Simulation summary

We ran rev-vdW-DF2//r²SCAN+rVV10 on the reaction O-SiMe3* + SiH2Cl2 → O-SiH2Cl* + SiMe3Cl (inhibitor's displacement; following O-H* + SiMe3(NMe2) → O-SiMe3* + HNMe2; the grafted Si is bonded to one O of the surface) on hydroxylated α-cristobalite SiO₂(101) with 4.9 single silanols per nm² (1.63 nm² surface cell) (remark: not checked against measurements) and found that its adsorption energy before reaction (negative if bound) is -0.39 eV and its reaction energy (from the separated reactants to the separated products, at the best site found) is 0.01 eV.